Simulation summary

We ran r²SCAN-L on AlAgCu4 (F-43m) and found that its cell volume per atom is 13.5 Å³/atom.
When TiPdNiSn (F-43m) is calculated with r²SCAN+rVV10, the cell volume per atom is 15.2 Å³/atom.